Calculated properties

rhombohedral Ag2TlBiCl6 (R3, no. 146), (0001)-plane biaxial strain: +3%, cell clamped out of plane
functional: DFT (LDA)
calculated minimum vertical band gap: 2.488 eV

SrAuSi (P-6m2)
functional: DFT (PBEsol)
average volume per atom: 23.9 Å^3/atom